DFT results

Ge3Si3N8 (Imm2, orthorhombic), neutral nitrogen vacancy defect (site 4 of 4), 28-atom cell, from the pure elements; PBE; defect formation energy 3.88 eV
SnSi3 (R3, rhombohedral), neutral silicon on the tin site (site 3 of 3), 24-atom cell; LDA; calculated largest energy gap near the Fermi level 0.260 eV; calculated E_gap (HOMO-LUMO) 0.260 eV
BiSbTe3 (P21/m, monoclinic), two-dimensional crystal, 2 layers; PBEsol+D3; directional harmonic mean hole mass ⟨1/m_h*⟩⁻¹ 0.203 m_0
MnFeB2, (100) surface slab, about 7 Å thick (on the ordered crystal's own axes), with Ru for the outermost Fe; r2SCAN; near-Fermi-level density of states (DOS, window half-width ≈ 0.2 eV) 0.395 states/eV per atom; degree of spin polarisation around E_F -23.21 %; largest on-site spin moment 2.869 μ_B
GeLuScTiO6 (R3, rhombohedral); optB88-vdW; calculated electronic band gap 2.11 eV
Cd4SeSTe2 (Pm); PBEsol (remark: doubtful: the gap is so narrow that the bands may be crossed or inverted); calculated electronic band gap 0.04 eV
MnBi2Te4 (R-3m, rhombohedral), two-dimensional crystal, 1 layer; TPSS; EA 3.99 eV
Y2Sc2InN5 (I4/mmm); r2SCAN+rVV10; calculated minimum vertical band gap 0.710 eV